DFT results

According to DFT-r2SCAN, the (0001) Cu$_2$InP$_2$Y surface (No. 164) (different surface termination) has a surface energy of 0.3 J/m².
According to r²SCAN+rVV10, the (010) B$_2$Mo$_2$Zn$_3$ surface (No. 65) has a surface energy of 1.4 J/m².
According to r²SCAN+rVV10, the (0001) AuPb$_2$ surface (No. 186) has a surface energy of 0.5 J/m².
At the DFT-r2SCAN level, the (11$\bar{2}$2) Ag$_5$Au$_3$O$_{12}$Sn$_4$ surface (No. 189) shows a surface energy of 0.9 J/m².
At the DFT-r2SCAN level, the (11-20) surface of Zr3Mo2Ga4 (P63/mcm) shows a surface energy of 1.9 J/m².
According to r²SCAN+rVV10, the (210) surface of CsCl-type RuSi (Pm-3m) has a surface energy of 2.4 J/m².
At the DFT-r2SCAN level, the (100) Ca$_4$Cu$_3$Si$_3$ surface (No. 11) shows a surface energy of 0.5 J/m².
According to r²SCAN+rVV10, the (010) BGeMo surface (No. 63) has a surface energy of 0.5 J/m².
At the DFT-r2SCAN level, the (310) surface of Pt3Bi2Se2 (I213) (remark: perhaps lowered by a distortion) shows a surface energy of 0.6 J/m².
At the DFT-PBE level, the (001) B$_4$CsIr$_4$Li surface (No. 123) shows a surface energy of 0.2 J/m².
At the optB86b-vdW level, the (01-12) surface of CuCdI3 (P-3m1) (remark: perhaps lowered by a distortion) shows a surface energy of 0.2 J/m².
According to DFT-r2SCAN, the (100) OsSi$_3$Th surface (No. 107) has a surface energy of 1.6 J/m².
According to DFT-r2SCAN, the (110) surface of CaYSi2 (Pmn21) has a surface energy of 1.0 J/m².
According to DFT-PBE, the (110) surface of YScNi2 (Fm-3m) (no spin) has a surface energy of 1.1 J/m².
According to DFT-PBE, the (130) surface of CuZn2Te3 (Cmc21) has a surface energy of 0.2 J/m².
According to r²SCAN+rVV10, the (001) BaBe$_2$O$_3$ surface (No. 70) has a surface energy of 0.3 J/m².